PET-MAD-S 1.6 (machine-learned potential) run on Ge2Sn4SiC (Amm2) finished: lowest optical phonon at the zone centre (negative if imaginary) = 45.04 cm⁻¹
DFT (PBEsol) run on ScIn2GaO6 (P-6m2, no. 187) finished: volume = 12.1 Å³/atom
DFT-LDA run on PdPtB2 (I-4m2, no. 119), 4.5 GPa finished: density of states within about 0.2 eV of the Fermi level = 0.136 states/eV per atom
DFT-LDA run on CsAgH2I4 (I422) finished: lowest optical phonon at the zone centre (negative if imaginary) = -72.89 cm⁻¹
DFT (r2SCAN) run on Ag2ScInS4 (I-4, no. 82), shear strain of +1.2% between the [001] and [100] directions finished: mean distance to the nearest neighbour = 2.482 Å, shortest distance from In to its first shell of neighbours = 2.472 Å, longest distance from In to its first shell of neighbours = 2.474 Å
SCAN run on Y2PdSn (Amm2, no. 38) finished: energy of formation = -0.94 eV/atom
r2SCAN+D3(BJ) run on MoVS3Te (P3m1) finished: net moment = 0.15 μB/atom
hybrid DFT (HSE06) run on ordered Ga0.5Al0.5P0.75Sb0.25 (R3m, no. 160) finished: calculated smallest direct gap = 0.600 eV
PET-OMat-S (machine-learned potential) run on LiHfIrSi (F-43m, no. 216) finished: lowest optical phonon at the zone centre (negative if imaginary) = 166.7 cm⁻¹
DFT (r2SCAN) run on Ir7Cu (Fm-3m, no. 225) (remark: doubtful) finished: density of states within about 0.2 eV of the Fermi level = 1.280 states/eV per atom
PET-OMat-S (machine-learned potential) run on ScZrGa (I4mm, no. 107) finished: volume = 20.7 Å³/atom
MACE-MPA-0 (machine-learned potential) run on Gd3GaO (Pm-3m, no. 221), -1.2% [001] uniaxial strain (remark: not the ground state) finished: volume = 21.9 Å³/atom
DFT (r2SCAN) run on IrRhZnAl (F-43m), -2.4% biaxial strain in the (110) plane finished: density of states within about 0.2 eV of the Fermi level = 0.229 states/eV per atom, mean Fermi velocity = 9.821 10⁵ m/s, energy relative to the unstrained cell = 22.46 meV/atom, mean in-plane stress, positive in tension = -11.87 GPa
DFT (PBEsol) run on TiWPtAl3 (Amm2, no. 38), -3% [010] uniaxial strain (remark: without LO-TO splitting) finished: top optical phonon = 375 cm-1
HISS run on HfCo3B (Pm-3m) finished: shear modulus (Hill average) = 133.0 GPa, Young's modulus (Hill average) = 341.4 GPa, elastic constant C11 = 503.2 GPa, elastic constant C12 = 143.0 GPa, elastic constant C44 = 108.3 GPa, Poisson's ratio (Hill average) = 0.284
hybrid DFT (HSE06) run on HfNbIn (I4mm, no. 107) finished: calculated band gap = 0.00 eV